First-principles data

crystal, symmetry, case, method, remark, result
4H-SiC, P63mc, "Ga on Si's site next to vanadium (V, which isn't a vacancy) on Si's site, 4H polytype, charge -1, spin 1/2, on the hexagonal site of Si and the quasi-cubic site of Si, about Cs symmetry, nucleus: C with 3 Si at 1.87 Å and 1 V at 1.97 Å, 1.97 Å from the atom with the most spin, mean of 2 alike", PBEsol on HSE06 geometries, -, carbon-13 contact hyperfine coupling -13.8 MHz; dipolar ¹³C hyperfine coupling constant T (A∥ = a_iso + 2T) 0.81 MHz; Voronoi atomic spin population ρ 0.000 electrons
cubic C (carbon), Fd-3m, "germanium-vacancy complex (v_C–Ge_C), charge -1, spin 1/2, about C2h symmetry, nucleus: C with 4 C at 1.52 to 1.55 Å, 2.44 Å from the atom with the most spin, mean of 4 alike", r2SCAN on HSE06 geometries, in a test radical the isotropic part was over 25% off the all-electron value, carbon-13 contact hyperfine coupling 10.1 MHz; dipolar ¹³C hyperfine coupling constant T (A∥ = a_iso + 2T) 2.10 MHz